PBEsol run on Si(100)-(2×1), with one H on each dimer atom, band of the symmetric Si-O stretch of O bonded to C and Si (mixed with the Si-C stretch of CH2 bonded to C and Si; one mode per cell) at the reacting site after the step Si-H* + Si(nPr)(OMe)3 → Si-Si(nPr)(OMe)2* + MeOH, 1.2 nm² cell (remark: not checked against measurements; the product may have lower forms) finished: integrated IR absorption intensity per cell, polarised along the surface normal = 0.2 km/mol
PBEsol run on α-cristobalite SiO2(101) with 4.9 single silanols per nm², band of the antisymmetric Si-O stretch of O bonded to C and Si (mixed with the skeletal bend at Si bonded to C and three O; one mode per cell) at the reacting site after the step O-H* + SiPh(OMe)3 → O-SiPh(OMe)2* + MeOH, 1.6 nm² cell (remark: not checked against measurements; the product may have lower forms) finished: integrated IR absorption intensity per cell, polarised along the surface normal = 5.5 km/mol